First-principles data

Task: estimate the RPBE//r2SCAN+rVV10 result for the etch step (*O)SiF3 + HF(g) + H2O(g) → *OH + H2O(g) + SiF4(g) (HF breaking the last Si-O back bond, with H2O as the proton's relay; once the site has reacted with 1 HF) on hydroxylated low-quartz SiO<sub>2</sub>(0001) with 9.7 geminal Si-OH per nm² (1.44 nm² surface cell) (remark: r2SCAN+rVV10 missed its lab check on barriers; a higher saddle may lie on the way).
Answer: forward barrier measured from an intermediate 1.52 eV, E<sub>TS</sub> relative to the separated reactants 0.55 eV, reverse barrier height referenced to an intermediate 0.88 eV and overall barrier including desorption (largest rise from any state to a later one) 1.89 eV

Q: What does rev-vdW-DF2//r2SCAN+rVV10 give for the reaction H2S(g) → SH* + H* (dissociative adsorption) at two bonded surface atoms (bare Si and bare Si) on otherwise hydrogen-covered silicon (110) surface (1.25 nm² surface cell) (remark: r2SCAN+rVV10 missed its lab check on barriers)?
A: The barrier height referenced to the adsorbed state is 0.17 eV, the TS energy vs. separated reactants is -0.63 eV and the backward reaction barrier is 1.91 eV.